First-principles data

Calculations on a (110) surface slab of Sc3GaO (about 13 Å thick (on the ordered crystal's own axes), with Bi for the outermost Sc) with r2SCAN yield a vacuum work function of 4.2 eV.

With MACE-MPA-0 (machine-learned potential), we obtain for Sr2VN3 in C2/c a formation enthalpy of -1.2 eV per atom.

Calculations on Pt2AgTe3 in P-3m1 with LDA yield an average DOS within approximately ±0.4 eV of the Fermi level of 0.337 states/eV per atom.

Calculations on a (110) slab of TiTaNb2N4 in P4mm (8.6 Å film) with PBEsol yield an average DOS within approximately ±0.2 eV of the Fermi level of 0.434 states/eV per atom.